r²SCAN predicts that an O atom (bonded to 1 In, 1 Ga and 2 Zn; to 1 In, 1 Ga and 1 Zn without the defect; 3.44 Å from the defect) at an O vacancy (charge 0; the missing O was bonded to 3 In and 1 Zn; nearest metals Zn at 1.6 Å, In at 2.0 Å, In at 2.3 Å, In at 2.5 Å and Zn at 3.0 Å) in am-InGaZnO$_4$ (remark: such values missed their lab check; a learned potential made the glass) has a ¹⁷O quadrupole coupling constant (C_Q) of 3.14 MHz and an electric field gradient asymmetry parameter of 0.74.